DFT results

Compound & Symmetry & Case & Theory & Remark & Electron effective mass m* [m0] \\
\hline
Ba2Sr2SbBiO & I4mm & 1 + 1 superlattice & vdW-DF-cx & - & 0.17 \\
MgAl2Se2S2 & P-4 & superlattice with a 2 + 2 repeat & DFT (r2SCAN) & - & 0.50 \\
CsRbCaMgSb2 & Pmm2 & superlattice with a 1 + 1 repeat & hybrid DFT (HSE06) & - & 0.18 \\
Bi2TaVO8 & I-4m2 & superlattice with a 1 + 1 repeat & vdW-DF3-opt1 & doubtful & 2.08 \\
ordered Rb0.5K0.5O & Aem2 & superlattice with a 1 + 1 repeat & DFT-PBEsol & - & 0.96 \\
BeHgSiGeAs4 & P2 & superlattice with a 2 + 2 repeat & EV93 & - & 0.25 \\
HgCN2 & R-3m & - & MS-PBEl & - & 0.46 \\
Mg2Cd2Hg2S4TeSe & Cm & superlattice with a 2 + 2 repeat & DFT (r2SCAN) & - & 0.14 \\
Na2RhSbSe4 & P21/m & 2 + 2 superlattice & DFT (r2SCAN) & doubtful & 0.62 \\
Ag2Au2SnGeO4 & C2 & superlattice with a 1 + 1 repeat & TASK & doubtful & 0.58 \\
In2H2SeS & P-1 & superlattice with a 2 + 2 repeat & TASK & - & 0.38 \\
Ga4P2AsSb & I-4 & - & DFT (LDA) & - & 0.05 \\
Ag2AlGaS4 & P3m1 & superlattice with a 3 + 3 repeat & hybrid DFT (HSE06) & - & 0.43 \\
Tl2K2SeS & Pmc21 & superlattice with a 1 + 1 repeat & DFT-PBEsol & - & 0.55 \\
Al2NbVO8 & Pmma & superlattice with a 2 + 2 repeat & DFT (LDA) & doubtful & 3.65 \\
KRbCu2C4 & P4/mmm & superlattice with a 2 + 2 repeat & DFT (LDA) & doubtful & 0.54 \\
K6OSeS & P3m1 & superlattice with a 1 + 1 repeat & hybrid DFT (HSE06) & - & 0.34 \\
Re2AlGaSi2 & P4mm & superlattice with a 1 + 1 repeat & DFT (LDA) & doubtful: the gap is so narrow that the bands may be inverted & 0.51 \\
BaSbO3 & C2/m & - & MVS & doubtful & 0.30 \\
PbO & Pmn21 & - & rev-vdW-DF2 & doubtful & 0.29 \\
Mg2Zn2SSe3 & Fmm2 & superlattice with a 3 + 3 repeat & DFT (r2SCAN) & - & 0.19 \\
Ir2Sn2SeS & Pc & superlattice with a 2 + 2 repeat & hybrid DFT (HSE06) & - & 2.38 \\
KYbSe2 & P63/mmc & - & hybrid DFT (HSE06) & - & 0.50 \\
rhombohedral perovskite KNbO3 & - & - & MS0 & - & 1.02 \\